Simulation summary

Compound & Space group & System & measured & Functional & Remark & Result \\
\hline
NbLuO$_3$ & P2$_1$, No. 4 & - & - & DFT-r2SCAN & - & density 8.61 g/cm³; energy above competing phases -44 meV/atom; cohesive energy 7.15 eV/atom \\
Zn$_3$O$_5$Te & P2$_1$, No. 4 & spin-unpolarized & - & r2SCAN+rVV10 & - & formation energy -1.39 eV/atom \\
Fe$_3$O$_4$ & Imma, No. 74 & - & - & r2SCAN+U & - & calculated least direct gap 0.66 eV \\
B1 BaS & - & - & formation enthalpy = -465 kJ/mol, or -2.41 eV/atom (293 K) & SCAN & - & formation energy -2.44 eV/atom \\
LiBi2VO6 & Cc & - & - & r2SCAN+rVV10 & - & density 6.61 g/cm³; energy above competing phases 35 meV/atom; cohesive energy 4.85 eV/atom \\
Sn$_3$GaS$_7$ & P$\bar{1}$, No. 2 & spin-unpolarized & - & r2SCAN+rVV10 & - & formation energy -0.52 eV/atom \\
Sr2Ta4H13 & F-43m & (331) surface & - & DFT-r2SCAN & perhaps lowered by a distortion & surface energy 1.05 J/m2 \\
PdMnGe & Pnma, No. 62 & (012) surface plane & - & DFT-r2SCAN & - & work function 4.46 eV \\
VMg$_2$O$_4$ & Cm, No. 8 & - & - & DFT-r2SCAN & the magnetic order is undecided & largest atomic moment 0.78 μB; magnetisation 0.16 T; lead of parallel spins over the best other order 0.0 meV per magnetic atom \\
V3Se5 & C2/c & - & - & r2SCAN+rVV10 & - & density 5.64 g/cm³; energy above competing phases 50 meV/atom; cohesive energy 4.45 eV/atom; states at Fermi level 0.41 per eV per atom \\
PtCo$_2$Nb & I4/mmm, No. 139 & - & - & DFT-r2SCAN & - & bulk modulus 212 GPa \\
PtO$_5$S & P2$_1$/c, No. 14 & - & - & r2SCAN+rVV10 & - & calculated least direct gap 1.84 eV \\